Task: estimate the rev-vdW-DF2 result for CH3OH adsorbed on Rh(111) precovered with 1.9 (EtCp) per nm² (1.57 nm² cell).
Answer: longest C-H bond length within the adsorbate 1.11 Å, C-O bond length within the adsorbate 1.43 Å and O-H bond length within the adsorbate 0.99 Å